Relaxed structures from a DFT study of an adlayer of Cp on Si/Ti-terminated C54-TiSi2(131) (axes a < b < c)

They can include metastable forms and reference structures, such as a clean host or a free molecule. Learned potentials proposed many of the starting structures, and made any amorphous part.

A slab (C30H30Si80Ti40), relaxed in rev-vdW-DF2 with the first 60 atoms held:
180
Lattice="15.1954 0 0 -5.8496 12.1247 0 0 0 27.5" pbc="T T F"
Si 11.738 0.119 6.04
Si 14.413 0.924 6
Ti 1.853 1.734 6.02
Si 4.489 2.544 6.04
Si 7.165 3.349 6
Ti 9.801 4.159 6.02
Si 12.437 4.969 6.04
Si -0.084 5.774 6
Ti 2.553 6.584 6.02
Si 5.189 7.394 6.04
Si 7.864 8.199 6
Ti 10.5 9.009 6.02
Si -2.059 9.819 6.04
Si 0.616 10.623 6
Ti 3.252 11.434 6.02
Si 3.791 0.17 6.575
Ti 6.427 0.98 6.595
Si 9.063 1.79 6.615
Si 11.738 2.595 6.575
Ti -0.821 3.405 6.595
Si 1.815 4.215 6.615
Si 4.49 5.019 6.575
Ti 7.126 5.83 6.595
Si 9.763 6.64 6.615
Si -2.758 7.444 6.575
Ti -0.122 8.255 6.595
Si 2.514 9.065 6.615
Si 5.189 9.869 6.575
Ti 7.826 10.679 6.595
Si -4.734 11.49 6.615
Si 10.264 0.332 8.302
Ti 12.9 1.142 8.322
Si 0.341 1.952 8.342
Si 3.016 2.757 8.302
Ti 5.652 3.567 8.322
Si 8.288 4.377 8.342
Si 10.963 5.181 8.302
Ti -1.596 5.992 8.322
Si 1.04 6.802 8.342
Si 3.715 7.606 8.302
Ti 6.351 8.417 8.322
Si 8.988 9.227 8.342
Si -3.533 10.031 8.302
Ti -0.897 10.842 8.322
Si 1.74 11.652 8.342
Ti 2.279 0.388 8.898
Si 4.915 1.198 8.918
Si 7.59 2.002 8.878
Ti 10.226 2.812 8.898
Si 12.862 3.623 8.918
Si 0.342 4.427 8.878
Ti 2.978 5.237 8.898
Si 5.614 6.048 8.918
Si 8.289 6.852 8.878
Ti 10.925 7.662 8.898
Si -1.634 8.473 8.918
Si 1.041 9.277 8.878
Ti 3.677 10.087 8.898
Si 6.313 10.898 8.918
Si 8.988 11.702 8.878
Si 14.074 2.169 10.625
Si 6.8 4.577 10.635
Si -0.421 7.014 10.628
Si 7.517 9.443 10.635
Si 0.287 11.842 10.603
Ti 8.751 0.548 10.655
Si 11.371 1.377 10.702
Ti 1.49 3.003 10.665
Si 4.079 3.796 10.723
Ti 9.406 5.41 10.662
Si 12.018 6.18 10.703
Ti 2.193 7.836 10.651
Si 4.816 8.633 10.69
Ti 10.145 10.258 10.653
Si -2.433 11.083 10.691
Ti 6.064 2.192 11.132
Ti 6.793 7.051 11.116
Si -3.128 8.623 11.053
Si 0.785 0.61 11.234
Si 3.427 1.427 11.216
Si 8.7 3.033 11.244
Si 11.342 3.857 11.247
Ti -1.188 4.644 11.185
Si 4.144 6.285 11.197
Si 2.201 10.298 11.217
Si 4.851 11.094 11.15
Si 1.454 5.473 11.314
Si 9.398 7.878 11.294
Ti -0.445 9.5 11.293
Ti 7.479 11.916 11.251
Si 7.252 0.744 12.89
Si 9.919 1.611 12.93
Ti 12.577 2.426 12.861
Ti 5.265 4.781 12.873
Si 10.656 6.342 12.921
Ti -1.984 7.206 12.854
Si 0.683 8.012 12.938
Si 3.452 8.82 12.864
Si 8.633 10.413 12.911
Ti -1.205 12.055 12.86
Si -0.056 3.23 12.983
Si 2.741 4.017 12.972
Si 7.789 5.618 13.02
Si -2.271 9.724 13.049
Ti 5.974 9.69 12.978
Si -3.967 11.37 13.044
Si 14.548 0.849 13.301
Si 7.15 3.174 13.294
Si 7.894 8.015 13.334
Si 4.668 2.38 13.44
Si -0.079 5.625 13.431
Si 5.419 7.192 13.421
Si 11.761 0.12 13.455
Ti 3.406 11.312 13.478
Si 12.605 4.825 13.568
Si 0.831 10.6 13.577
Ti 10.567 8.889 13.74
Ti 1.883 1.669 13.853
Ti 9.679 4.014 13.864
Ti 2.582 6.568 13.855
H -1.293 11.657 14.899
C -0.284 11.209 15.173
H 7.87 10.702 15.379
C 6.798 10.852 15.439
C 12.005 0.028 15.547
H 10.321 6.512 15.536
H 8.705 1.633 15.602
H -2.466 7.614 15.595
C -3.414 8.154 15.65
H 2.179 9.097 15.614
C 5.83 9.854 15.59
H 6.601 1.021 15.744
H 0.199 3.409 15.737
H 2.919 3.794 15.719
C 10.506 7.555 15.673
H 6.058 8.798 15.683
H -0.933 9.089 15.672
C 9.078 2.632 15.787
C 0.979 2.655 15.795
C 2.392 2.862 15.8
H 0.239 7.299 15.835
C 2.344 8.039 15.768
C -3.598 9.551 15.799
C 4.567 10.491 15.826
C 4.756 11.871 15.846
H 12.539 0.9 15.923
H 11.31 2.437 15.917
C 10.422 3.057 15.927
H 7.157 3.77 15.876
C 8.244 3.768 15.887
C 1.303 7.091 15.861
C 3.571 7.351 15.914
H 4.557 7.789 15.95
C 9.53 8.563 15.869
C 10.207 9.803 15.936
H -2.79 10.268 15.861
C 0.753 1.268 15.963
C 3.022 1.614 15.988
H 8.464 8.404 16.01
C -0.41 9.983 15.999
C 0.529 12.115 16.017
C 2.016 0.63 16.07
H -0.218 0.793 16.079
H 4.088 1.446 16.109
C 10.417 4.461 16.11
C 9.062 4.9 16.078
C 1.881 5.819 16.061
C 3.292 5.974 16.084
H 3.65 9.995 16.123
H 9.749 10.767 16.117
H 9.88 0.468 16.196
H 1.315 4.92 16.241
H 8.677 5.901 16.24
H 11.303 5.058 16.305
H 4.045 5.211 16.262
H -3.662 11.723 16.312
C 0.297 10.144 17.159
C 0.872 11.468 17.174
H 0.445 9.385 17.926
H 1.48 11.879 17.98

A slab (C35H35Si80Ti40), relaxed in rev-vdW-DF2 with the first 60 atoms held:
190
Lattice="15.1954 0 0 -5.8496 12.1247 0 0 0 27.5" pbc="T T F"
Si 11.738 0.119 6.04
Si 14.413 0.924 6
Ti 1.853 1.734 6.02
Si 4.489 2.544 6.04
Si 7.165 3.349 6
Ti 9.801 4.159 6.02
Si 12.437 4.969 6.04
Si -0.084 5.774 6
Ti 2.553 6.584 6.02
Si 5.189 7.394 6.04
Si 7.864 8.199 6
Ti 10.5 9.009 6.02
Si -2.059 9.819 6.04
Si 0.616 10.623 6
Ti 3.252 11.434 6.02
Si 3.791 0.17 6.575
Ti 6.427 0.98 6.595
Si 9.063 1.79 6.615
Si 11.738 2.595 6.575
Ti -0.821 3.405 6.595
Si 1.815 4.215 6.615
Si 4.49 5.019 6.575
Ti 7.126 5.83 6.595
Si 9.763 6.64 6.615
Si -2.758 7.444 6.575
Ti -0.122 8.255 6.595
Si 2.514 9.065 6.615
Si 5.189 9.869 6.575
Ti 7.826 10.679 6.595
Si -4.734 11.49 6.615
Si 10.264 0.332 8.302
Ti 12.9 1.142 8.322
Si 0.341 1.952 8.342
Si 3.016 2.757 8.302
Ti 5.652 3.567 8.322
Si 8.288 4.377 8.342
Si 10.963 5.181 8.302
Ti -1.596 5.992 8.322
Si 1.04 6.802 8.342
Si 3.715 7.606 8.302
Ti 6.351 8.417 8.322
Si 8.988 9.227 8.342
Si -3.533 10.031 8.302
Ti -0.897 10.842 8.322
Si 1.74 11.652 8.342
Ti 2.279 0.388 8.898
Si 4.915 1.198 8.918
Si 7.59 2.002 8.878
Ti 10.226 2.812 8.898
Si 12.862 3.623 8.918
Si 0.342 4.427 8.878
Ti 2.978 5.237 8.898
Si 5.614 6.048 8.918
Si 8.289 6.852 8.878
Ti 10.925 7.662 8.898
Si -1.634 8.473 8.918
Si 1.041 9.277 8.878
Ti 3.677 10.087 8.898
Si 6.313 10.898 8.918
Si 8.988 11.702 8.878
Si 14.053 2.203 10.618
Si -0.438 7.015 10.632
Si 7.504 9.457 10.649
Si 0.273 11.826 10.598
Ti 8.74 0.547 10.653
Si 11.367 1.372 10.689
Ti 1.485 3.001 10.657
Si 4.103 3.776 10.712
Si 6.792 4.555 10.671
Ti 9.391 5.414 10.67
Si 12.007 6.177 10.701
Ti 2.201 7.814 10.655
Si 4.847 8.634 10.672
Ti 10.121 10.286 10.699
Si -2.43 11.061 10.688
Ti 6.807 7.045 11.098
Si -3.146 8.62 11.052
Ti 7.489 11.941 11.142
Si 0.744 0.641 11.236
Si 3.411 1.395 11.182
Ti 6.066 2.145 11.196
Si 11.332 3.859 11.201
Si 1.463 5.468 11.238
Si 4.182 6.25 11.151
Si 2.186 10.308 11.196
Si 4.869 11.121 11.17
Si 8.679 3.023 11.283
Ti -1.187 4.668 11.283
Si 9.376 7.901 11.261
Ti -0.433 9.475 11.338
Si 3.384 8.859 12.8
Si 9.958 1.596 12.881
Ti 12.56 2.444 12.854
Si 2.602 4.024 12.892
Si 10.588 6.424 12.9
Ti -2.012 7.255 12.852
Ti -1.195 12.081 12.864
Si 7.295 0.702 12.992
Si -0.032 3.2 12.955
Ti 5.206 4.825 13.011
Si 7.831 5.628 13.021
Si 0.762 7.918 12.998
Ti 5.94 9.739 13.042
Si -2.308 9.779 13.034
Si 8.562 10.508 12.977
Si -4.006 11.438 13.054
Si 4.521 2.403 13.334
Si 7.142 3.183 13.343
Si 5.402 7.316 13.279
Si 7.88 8.061 13.305
Si 11.894 0.118 13.398
Si 14.396 0.811 13.391
Si 12.392 4.87 13.432
Ti 2.85 6.484 13.54
Si 0.868 10.438 13.528
Ti 3.489 11.316 13.528
Si -0.102 5.712 13.721
Ti 10.521 8.947 13.718
Ti 9.76 4.009 13.825
Ti 1.849 1.744 13.908
H -1.651 11.943 14.978
H 4.214 4.138 15.193
C 4.376 5.197 15.401
H 3.836 9.213 15.386
H -0.574 9.497 15.364
C 4.56 10.02 15.44
C -0.001 10.429 15.44
C -0.648 11.739 15.393
H 9.932 6.645 15.5
H -2.677 7.417 15.491
H 9.424 1.447 15.585
C 10.294 7.643 15.64
C -3.549 8.066 15.58
H 6.427 8.834 15.633
C 5.964 9.813 15.614
C 9.564 2.507 15.722
C -0.155 5.687 15.733
H 2.256 5.968 15.685
C 0.658 2.512 15.833
H 11.784 2.744 15.77
H -0.266 3.069 15.762
C 10.796 3.193 15.832
C 3.335 6.144 15.751
C -3.537 9.472 15.773
H -2.645 10.088 15.842
C 0.743 1.107 15.95
C 1.973 3.034 15.927
H 7.461 3.213 15.932
C 8.519 3.452 15.866
C 9.477 8.774 15.863
C 10.319 9.905 15.935
C 4.273 11.355 15.851
H -0.118 0.449 15.986
H 2.267 4.071 15.969
C 10.516 4.568 16.027
C 9.102 4.728 16.049
H 0.68 5.016 15.976
H 6.51 5.13 16.037
H 0.893 7.701 15.999
H 8.402 8.77 16.011
H 3.267 11.73 16.039
C 2.112 0.754 16.092
C 2.864 1.953 16.089
C 5.557 5.647 16.061
H -5.208 10.91 16.134
C 6.52 11.016 16.111
C 5.92 0.48 16.209
H 11.261 5.336 16.19
H 5.755 1.549 16.333
H 3.93 2.038 16.253
H 8.551 5.64 16.255
C 0.079 7.046 16.305
H 7.569 11.177 16.348
H -3.339 11.894 16.289
C 5.489 11.956 16.266
H -1.8 4.226 16.361
C 1.064 10.561 16.417
C -1.356 5.21 16.477
H 11.455 0.84 16.648
C 3.9 7.109 16.609
H 1.739 9.759 16.715
C 5.267 6.811 16.78
C 1.108 11.872 16.853
H 3.358 7.921 17.091
C -0.847 7.3 17.268
C -1.731 6.155 17.385
H 5.968 7.383 17.387
H 7.668 0.167 17.564
H -0.92 8.212 17.862
H -2.561 6.076 18.088

A slab (C35H35Si80Ti40), relaxed in rev-vdW-DF2 with the first 60 atoms held:
190
Lattice="15.1954 0 0 -5.8496 12.1247 0 0 0 27.5" pbc="T T F"
Si 11.738 0.119 6.04
Si 14.413 0.924 6
Ti 1.853 1.734 6.02
Si 4.489 2.544 6.04
Si 7.165 3.349 6
Ti 9.801 4.159 6.02
Si 12.437 4.969 6.04
Si -0.084 5.774 6
Ti 2.553 6.584 6.02
Si 5.189 7.394 6.04
Si 7.864 8.199 6
Ti 10.5 9.009 6.02
Si -2.059 9.819 6.04
Si 0.616 10.623 6
Ti 3.252 11.434 6.02
Si 3.791 0.17 6.575
Ti 6.427 0.98 6.595
Si 9.063 1.79 6.615
Si 11.738 2.595 6.575
Ti -0.821 3.405 6.595
Si 1.815 4.215 6.615
Si 4.49 5.019 6.575
Ti 7.126 5.83 6.595
Si 9.763 6.64 6.615
Si -2.758 7.444 6.575
Ti -0.122 8.255 6.595
Si 2.514 9.065 6.615
Si 5.189 9.869 6.575
Ti 7.826 10.679 6.595
Si -4.734 11.49 6.615
Si 10.264 0.332 8.302
Ti 12.9 1.142 8.322
Si 0.341 1.952 8.342
Si 3.016 2.757 8.302
Ti 5.652 3.567 8.322
Si 8.288 4.377 8.342
Si 10.963 5.181 8.302
Ti -1.596 5.992 8.322
Si 1.04 6.802 8.342
Si 3.715 7.606 8.302
Ti 6.351 8.417 8.322
Si 8.988 9.227 8.342
Si -3.533 10.031 8.302
Ti -0.897 10.842 8.322
Si 1.74 11.652 8.342
Ti 2.279 0.388 8.898
Si 4.915 1.198 8.918
Si 7.59 2.002 8.878
Ti 10.226 2.812 8.898
Si 12.862 3.623 8.918
Si 0.342 4.427 8.878
Ti 2.978 5.237 8.898
Si 5.614 6.048 8.918
Si 8.289 6.852 8.878
Ti 10.925 7.662 8.898
Si -1.634 8.473 8.918
Si 1.041 9.277 8.878
Ti 3.677 10.087 8.898
Si 6.313 10.898 8.918
Si 8.988 11.702 8.878
Si 14.06 2.186 10.627
Ti 1.492 2.99 10.642
Si -0.429 7.024 10.614
Si 7.528 9.442 10.602
Si 0.253 11.828 10.611
Ti 8.711 0.557 10.663
Si 11.339 1.353 10.692
Si 4.106 3.768 10.705
Si 6.793 4.561 10.659
Ti 9.42 5.411 10.67
Si 12.034 6.192 10.717
Ti 2.196 7.817 10.668
Si 4.833 8.614 10.665
Ti 10.137 10.274 10.665
Si -2.457 11.05 10.719
Si 11.355 3.803 11.109
Si 4.162 6.233 11.133
Si -3.111 8.639 11.101
Si 4.799 11.105 11.132
Si 3.422 1.389 11.168
Ti 6.071 2.159 11.179
Si 1.472 5.466 11.189
Ti 6.801 7.036 11.157
Si 9.421 7.888 11.245
Si 2.168 10.302 11.192
Ti 7.46 11.919 11.206
Si 0.741 0.625 11.255
Si 8.653 3.046 11.277
Ti -1.155 4.668 11.292
Ti -0.477 9.478 11.36
Ti 6.011 9.725 12.816
Si 9.902 1.589 12.864
Ti 12.523 2.41 12.88
Si -0.004 3.173 12.915
Si 2.64 4.03 12.864
Ti -1.91 7.232 12.875
Si 3.362 8.898 12.87
Si 8.599 10.485 12.913
Ti -1.242 12.065 12.885
Si 7.238 0.74 12.99
Ti 5.223 4.86 13.008
Si 7.901 5.562 12.972
Si 10.519 6.498 13.04
Si 0.748 7.951 13.004
Si -3.964 11.401 13.051
Si 12.276 4.908 13.156
Si -2.316 9.685 13.213
Si 11.764 0.076 13.308
Si 4.524 2.42 13.308
Si 5.286 7.409 13.264
Si 7.895 8.071 13.285
Si 14.469 0.819 13.387
Si 7.114 3.171 13.402
Ti 2.784 6.502 13.521
Si 0.832 10.483 13.465
Ti 3.395 11.33 13.526
Si 0.136 5.638 13.616
Ti 9.871 4.007 13.779
Ti 1.887 1.739 13.885
Ti 10.394 8.941 13.862
H 6.198 9.844 14.779
C 5.741 10.891 14.939
H -2.334 7.169 15.027
H -1.694 11.915 15.018
H 3.697 10.014 15.341
H 4.397 4.24 15.438
H -1.347 4.727 15.354
H -0.438 9.57 15.405
C 0.069 10.538 15.421
C -0.653 11.801 15.362
H 11.993 2.494 15.533
C 4.505 5.319 15.496
C -0.712 5.619 15.506
H 9.503 1.452 15.571
C 11.061 3.06 15.634
H 2.185 4.251 15.595
C -1.428 6.905 15.595
C 4.397 10.833 15.576
C 9.755 2.502 15.664
H -0.256 3.079 15.683
C 1.988 3.204 15.744
H 6.719 5.516 15.743
H 7.556 12.011 15.696
C 0.708 2.591 15.767
C 5.736 5.981 15.775
C 3.449 6.265 15.752
C 9.142 9.584 15.801
H 8.195 10.107 15.772
H -4.546 11.21 15.79
C 8.837 3.55 15.924
C 10.943 4.455 15.881
H 2.385 6.053 15.912
H 8.483 7.466 15.929
C 9.298 8.181 15.894
C -4.765 10.165 15.862
C 6.527 11.712 15.873
C 5.944 0.631 16.044
C 2.954 2.212 16.016
H 11.778 5.142 15.989
C 10.684 7.896 16.004
C -3.814 9.133 15.996
C 0.892 1.222 16.056
H 5.74 1.696 16.114
H 7.766 3.433 16.069
C 9.568 4.757 16.052
H -2.748 9.281 16.102
H 0.092 0.509 16.225
C 2.284 0.98 16.195
H 4.014 2.376 16.151
H 11.121 6.922 16.165
C 5.449 7.308 16.172
C 4.05 7.472 16.175
H 9.151 5.72 16.315
C 1.221 10.785 16.262
H 2.76 0.056 16.502
H 6.178 8.064 16.462
H 3.508 8.353 16.507
C 7.09 0.005 16.599
H 1.926 10.014 16.567
C 0.168 5.615 16.684
C -0.941 7.609 16.677
C 4.468 11.483 16.811
H 0.781 4.784 17.011
H -1.257 8.584 17.035
C 5.748 12.059 16.964
H 7.846 0.526 17.182
C 0.047 6.81 17.341
H 3.676 11.522 17.555
H 11.915 0.56 17.797
H 0.583 7.102 18.243

A slab (C35H35Si80Ti40), relaxed in rev-vdW-DF2 with the first 60 atoms held:
190
Lattice="15.1954 0 0 -5.8496 12.1247 0 0 0 27.5" pbc="T T F"
Si 11.738 0.119 6.04
Si 14.413 0.924 6
Ti 1.853 1.734 6.02
Si 4.489 2.544 6.04
Si 7.165 3.349 6
Ti 9.801 4.159 6.02
Si 12.437 4.969 6.04
Si -0.084 5.774 6
Ti 2.553 6.584 6.02
Si 5.189 7.394 6.04
Si 7.864 8.199 6
Ti 10.5 9.009 6.02
Si -2.059 9.819 6.04
Si 0.616 10.623 6
Ti 3.252 11.434 6.02
Si 3.791 0.17 6.575
Ti 6.427 0.98 6.595
Si 9.063 1.79 6.615
Si 11.738 2.595 6.575
Ti -0.821 3.405 6.595
Si 1.815 4.215 6.615
Si 4.49 5.019 6.575
Ti 7.126 5.83 6.595
Si 9.763 6.64 6.615
Si -2.758 7.444 6.575
Ti -0.122 8.255 6.595
Si 2.514 9.065 6.615
Si 5.189 9.869 6.575
Ti 7.826 10.679 6.595
Si -4.734 11.49 6.615
Si 10.264 0.332 8.302
Ti 12.9 1.142 8.322
Si 0.341 1.952 8.342
Si 3.016 2.757 8.302
Ti 5.652 3.567 8.322
Si 8.288 4.377 8.342
Si 10.963 5.181 8.302
Ti -1.596 5.992 8.322
Si 1.04 6.802 8.342
Si 3.715 7.606 8.302
Ti 6.351 8.417 8.322
Si 8.988 9.227 8.342
Si -3.533 10.031 8.302
Ti -0.897 10.842 8.322
Si 1.74 11.652 8.342
Ti 2.279 0.388 8.898
Si 4.915 1.198 8.918
Si 7.59 2.002 8.878
Ti 10.226 2.812 8.898
Si 12.862 3.623 8.918
Si 0.342 4.427 8.878
Ti 2.978 5.237 8.898
Si 5.614 6.048 8.918
Si 8.289 6.852 8.878
Ti 10.925 7.662 8.898
Si -1.634 8.473 8.918
Si 1.041 9.277 8.878
Ti 3.677 10.087 8.898
Si 6.313 10.898 8.918
Si 8.988 11.702 8.878
Si 14.061 2.187 10.625
Ti 1.493 2.99 10.641
Si -0.43 7.023 10.614
Si 7.527 9.443 10.604
Si 0.253 11.827 10.612
Ti 8.711 0.558 10.665
Si 11.338 1.354 10.693
Si 4.106 3.768 10.704
Si 6.793 4.561 10.659
Ti 9.419 5.412 10.67
Si 12.032 6.192 10.719
Ti 2.196 7.817 10.668
Si 4.833 8.615 10.666
Ti 10.137 10.274 10.665
Si -2.457 11.05 10.718
Si 11.355 3.806 11.111
Si 4.162 6.233 11.132
Si -3.111 8.638 11.1
Si 4.799 11.106 11.133
Si 3.422 1.389 11.169
Ti 6.07 2.159 11.178
Si 1.471 5.465 11.189
Ti 6.801 7.037 11.156
Si 9.42 7.889 11.247
Si 2.168 10.302 11.191
Ti 7.459 11.921 11.206
Si 0.74 0.625 11.255
Si 8.654 3.046 11.277
Ti -1.157 4.668 11.294
Ti -0.476 9.477 11.359
Ti 6.01 9.726 12.819
Si 9.905 1.592 12.871
Ti 12.528 2.409 12.874
Si -0.003 3.17 12.914
Si 2.642 4.03 12.862
Ti -1.913 7.229 12.875
Si 3.36 8.899 12.871
Si 8.599 10.485 12.912
Ti -1.243 12.065 12.885
Si 7.236 0.74 12.993
Ti 5.222 4.861 13.007
Si 7.899 5.566 12.971
Si 10.522 6.496 13.041
Si 0.745 7.949 13.003
Si -3.963 11.402 13.048
Si 12.275 4.9 13.167
Si -2.316 9.684 13.209
Si 11.764 0.078 13.31
Si 4.528 2.42 13.311
Si 5.284 7.411 13.26
Si 7.894 8.073 13.288
Si 14.469 0.818 13.39
Si 7.113 3.171 13.399
Ti 2.783 6.502 13.52
Si 0.832 10.482 13.466
Ti 3.395 11.332 13.526
Si 0.134 5.636 13.619
Ti 9.861 4.011 13.786
Ti 1.891 1.739 13.885
Ti 10.396 8.942 13.858
H 6.2 9.851 14.785
C 5.739 10.896 14.943
H -2.335 7.165 15.031
H -1.699 11.898 15.014
H 3.696 10.015 15.344
H 4.399 4.251 15.431
H -1.35 4.723 15.356
H -0.437 9.556 15.398
C 0.067 10.525 15.419
C -0.659 11.786 15.362
C 4.502 5.33 15.493
C -0.714 5.614 15.509
H 9.458 1.468 15.587
H 11.955 2.494 15.564
H 2.171 4.258 15.585
C -1.429 6.901 15.601
C 4.393 10.835 15.577
C 9.717 2.517 15.68
H -0.262 3.068 15.679
C 11.027 3.065 15.66
C 1.982 3.211 15.74
H 6.715 5.538 15.743
H 7.549 12.025 15.701
C 0.706 2.588 15.766
C 5.729 5.997 15.777
C 3.441 6.271 15.751
C 9.159 9.609 15.796
H 8.219 10.145 15.769
H -4.505 11.214 15.777
C 8.804 3.574 15.923
C 10.918 4.462 15.894
H 2.378 6.054 15.909
H 8.471 7.501 15.938
C 9.296 8.204 15.894
C -4.74 10.173 15.852
C 6.522 11.721 15.877
C 2.955 2.228 16.015
C 9.543 4.776 16.049
H 11.757 5.143 16.003
C 10.678 7.901 16.002
C -3.803 9.128 15.988
C 5.93 0.616 16.054
C 0.901 1.221 16.06
H 5.721 1.679 16.129
H 4.014 2.401 16.149
H 7.731 3.465 16.06
H -2.735 9.262 16.091
H 0.108 0.502 16.23
C 2.295 0.991 16.2
H 11.103 6.922 16.165
C 5.437 7.32 16.18
C 4.036 7.478 16.181
H 9.13 5.744 16.3
C 1.212 10.772 16.27
H 2.778 0.072 16.512
H 6.161 8.078 16.473
H 3.49 8.355 16.517
H 1.919 10.003 16.574
C 1.225 12.115 16.615
C 0.165 5.608 16.69
C -0.943 7.602 16.684
C 4.46 11.491 16.809
H 0.776 4.775 17.017
H -1.258 8.578 17.043
C 5.738 12.071 16.965
H 7.822 0.511 17.206
C 0.043 6.802 17.348
H 3.667 11.53 17.551
H 11.902 0.575 17.796
H 0.578 7.091 18.252

A slab (C35H35Si80Ti40), relaxed in rev-vdW-DF2 with the first 60 atoms held:
190
Lattice="15.1954 0 0 -5.8496 12.1247 0 0 0 27.5" pbc="T T F"
Si 11.738 0.119 6.04
Si 14.413 0.924 6
Ti 1.853 1.734 6.02
Si 4.489 2.544 6.04
Si 7.165 3.349 6
Ti 9.801 4.159 6.02
Si 12.437 4.969 6.04
Si -0.084 5.774 6
Ti 2.553 6.584 6.02
Si 5.189 7.394 6.04
Si 7.864 8.199 6
Ti 10.5 9.009 6.02
Si -2.059 9.819 6.04
Si 0.616 10.623 6
Ti 3.252 11.434 6.02
Si 3.791 0.17 6.575
Ti 6.427 0.98 6.595
Si 9.063 1.79 6.615
Si 11.738 2.595 6.575
Ti -0.821 3.405 6.595
Si 1.815 4.215 6.615
Si 4.49 5.019 6.575
Ti 7.126 5.83 6.595
Si 9.763 6.64 6.615
Si -2.758 7.444 6.575
Ti -0.122 8.255 6.595
Si 2.514 9.065 6.615
Si 5.189 9.869 6.575
Ti 7.826 10.679 6.595
Si -4.734 11.49 6.615
Si 10.264 0.332 8.302
Ti 12.9 1.142 8.322
Si 0.341 1.952 8.342
Si 3.016 2.757 8.302
Ti 5.652 3.567 8.322
Si 8.288 4.377 8.342
Si 10.963 5.181 8.302
Ti -1.596 5.992 8.322
Si 1.04 6.802 8.342
Si 3.715 7.606 8.302
Ti 6.351 8.417 8.322
Si 8.988 9.227 8.342
Si -3.533 10.031 8.302
Ti -0.897 10.842 8.322
Si 1.74 11.652 8.342
Ti 2.279 0.388 8.898
Si 4.915 1.198 8.918
Si 7.59 2.002 8.878
Ti 10.226 2.812 8.898
Si 12.862 3.623 8.918
Si 0.342 4.427 8.878
Ti 2.978 5.237 8.898
Si 5.614 6.048 8.918
Si 8.289 6.852 8.878
Ti 10.925 7.662 8.898
Si -1.634 8.473 8.918
Si 1.041 9.277 8.878
Ti 3.677 10.087 8.898
Si 6.313 10.898 8.918
Si 8.988 11.702 8.878
Si 14.051 2.187 10.633
Si 6.81 4.558 10.637
Si -0.437 7.016 10.626
Si 7.538 9.431 10.6
Si 0.27 11.844 10.61
Ti 8.734 0.557 10.657
Si 11.363 1.38 10.704
Ti 1.479 3.002 10.664
Si 4.091 3.771 10.704
Ti 9.423 5.407 10.652
Si 12.02 6.182 10.707
Ti 2.191 7.824 10.67
Si 4.833 8.628 10.666
Ti 10.142 10.278 10.668
Si -2.442 11.068 10.702
Si 4.138 6.241 11.114
Si -3.111 8.637 11.061
Si 4.827 11.124 11.145
Si 0.75 0.629 11.238
Si 3.406 1.401 11.175
Ti 6.063 2.168 11.2
Si 11.367 3.856 11.219
Ti -1.181 4.662 11.244
Si 1.455 5.464 11.226
Ti 6.792 7.025 11.202
Si 2.176 10.314 11.19
Ti 7.475 11.911 11.213
Si 8.691 3.037 11.263
Si 9.431 7.88 11.25
Ti -0.454 9.489 11.307
Ti -1.982 7.231 12.847
Ti 6.022 9.703 12.806
Si 9.938 1.576 12.883
Ti 12.553 2.417 12.899
Si 2.64 4.062 12.932
Ti 5.269 4.832 12.88
Si 10.633 6.404 12.944
Si 3.382 8.898 12.872
Si 8.639 10.499 12.944
Ti -1.221 12.105 12.877
Si 7.269 0.738 12.978
Si -0.035 3.252 12.982
Si 7.94 5.589 12.992
Si 0.704 7.952 12.977
Si -3.955 11.426 13.045
Si -2.275 9.738 13.104
Si 4.51 2.47 13.337
Si 5.268 7.362 13.263
Si 7.975 8.098 13.274
Si 11.824 0.05 13.361
Si 14.49 0.844 13.373
Si 7.179 3.201 13.352
Si 12.49 4.865 13.45
Si 0.827 10.473 13.443
Ti 2.763 6.542 13.468
Ti 3.41 11.325 13.54
Si -0.041 5.74 13.744
Ti 9.827 3.981 13.823
Ti 10.524 8.937 13.775
Ti 1.873 1.761 13.902
H 6.159 9.688 14.747
H 5.125 4.95 14.954
C 4.853 6.046 15.04
C 5.786 10.761 14.951
H -1.682 11.933 15.036
H -0.486 9.553 15.438
H 3.694 10.042 15.386
C 0.045 10.51 15.431
C -0.638 11.791 15.357
H 9.767 1.36 15.609
H 2.653 5.815 15.609
C 3.555 6.439 15.609
H 6.896 6.834 15.567
C 4.451 10.816 15.595
C 9.786 2.439 15.707
H 9.612 6.764 15.66
C 5.819 6.929 15.693
H -2.944 7.331 15.723
H 7.729 11.594 15.707
C 0.808 2.651 15.834
H 11.971 2.869 15.79
C 10.947 3.241 15.817
H -0.082 3.26 15.772
C -0.009 5.779 15.765
C 10.049 7.742 15.757
C -3.763 8.046 15.763
H 7.623 2.958 15.927
C 2.159 3.088 15.869
C 8.656 3.283 15.859
H 2.535 4.1 15.851
H 0.988 7.822 15.918
C 9.324 8.955 15.854
H 8.244 9.061 15.924
C -3.633 9.456 15.869
C 10.259 10.011 15.916
C 6.664 11.47 15.881
C 6.02 0.62 15.972
C 0.806 1.248 16.001
H 5.846 1.693 16.006
C 9.117 4.608 16.044
C 10.541 4.588 16.014
H 0.859 5.15 16.003
H -2.694 9.997 15.951
H -5.191 11.053 16.007
H -0.092 0.652 16.114
C 2.153 0.81 16.116
C 2.979 1.956 16.05
H 4.048 1.976 16.194
H 11.209 5.425 16.179
C 1.239 10.747 16.212
H 8.47 5.448 16.275
C 0.19 7.169 16.265
H -3.356 11.932 16.333
H -1.623 4.311 16.472
C -1.193 5.307 16.54
C 3.774 7.484 16.527
H 1.939 9.971 16.514
C 1.32 12.104 16.498
C 5.145 7.788 16.568
C 4.597 11.456 16.834
H 7.968 0.491 17.026
C 5.932 11.892 16.984
H 2.998 7.952 17.132
C -0.749 7.454 17.21
H 5.604 8.571 17.169
C -1.599 6.291 17.389
H 3.818 11.578 17.583
H 12.17 0.34 17.825
H -0.85 8.394 17.752
H -2.433 6.229 18.089
